First-principles data

According to RPBE//rev-vdW-DF2, MoCl2 (Cmce) (remark: not checked against measurements) has a formation energy of -0.90 eV per atom. In experiments on MoCl2 (Cmce), the formation enthalpy is -288.6 kJ/mol (298 K).
At the optB86b-vdW on r2SCAN geometries level, hexagonal MoC (P-6m2) shows a formation energy (against diamond) of -0.23 eV per atom.
According to RPBE//rev-vdW-DF2, trigonal CoBr2 (P-3m1) (remark: not checked against measurements; open d shells are described poorly without a U) has a formation energy (from solid Co and Br₂ gas) of -0.32 eV per atom.
According to rev-vdW-DF2, orthorhombic Ta5B6 (Cmmm) (remark: not checked against measurements) has a formation energy of -0.79 eV per atom.
According to optB88-vdW//rev-vdW-DF2, monoclinic CuP2 (P21/c) (remark: not checked against measurements) has a formation energy (from solid Cu and black phosphorus) of -0.12 eV per atom.
At the rev-vdW-DF2 level, FeB-type HfSi shows a formation energy of -0.80 eV per atom. When it is measured, the formation enthalpy is -142.26 kJ/mol.
According to rev-vdW-DF2, monoclinic MoO2I2 (C2/c) (remark: not checked against measurements; has imaginary modes) has a formation energy (from solid Mo and O₂ gas and I₂ gas) of -1.37 eV per atom.
According to optB88-vdW//rev-vdW-DF2, Ti4O7 (P-1) (remark: not checked against measurements; open d shells are described poorly without a U) has a formation energy of -3.26 eV per atom. In the lab, it shows a formation enthalpy of -3404.5 kJ/mol (single crystal, 298.15 K, 3rd law equilibria).
According to optB88-vdW//rev-vdW-DF2, PdF2 (Pbca) (remark: not checked against measurements; counts from a falsely ferromagnetic state of an element; open d shells are described poorly without a U) has a formation energy of -1.25 eV per atom. In experiments on PdF2 (phase not stated), the formation enthalpy is -112 kcal/mol (298 K).
At the RPBE//rev-vdW-DF2 level, cubic HfZn22 (Fd-3m) (remark: not checked against measurements) shows a formation energy of -0.04 eV per atom.
According to r2SCAN meta-GGA, Ta4N5 (I4/m) has a formation energy of -1.26 eV per atom.
According to r2SCAN+rVV10//rev-vdW-DF2, tetragonal Hf2Si (I4/mcm) has a formation energy of -0.81 eV per atom. In experiments on it, the formation enthalpy is -190 kJ/mol (298 K).
According to r2SCAN+rVV10//rev-vdW-DF2, Ni4N (Pm-3m) (remark: not checked against measurements) has a formation energy of 0.06 eV per atom.
According to rev-vdW-DF2, Ta2B (I4/mcm) (remark: not checked against measurements; has imaginary modes) has a formation energy of -0.53 eV per atom.
At the r2SCAN+rVV10//rev-vdW-DF2 level, 3C-SiC (F-43m) (remark: not checked against measurements) shows a formation energy of -0.32 eV per atom. As measured, SiC (F-43m) has a formation enthalpy of -65.3 kJ/mol, or -0.338 eV/atom (cubic, beta, 298.15 K).
According to r2SCAN+rVV10 on rescaled r2SCAN geometries, tetragonal WSi2 (I4/mmm) has a formation energy of -0.33 eV per atom. Experimentally, WSi2 (I4/mmm) has a formation enthalpy of -0.318 eV/atom (C11 tetragonal).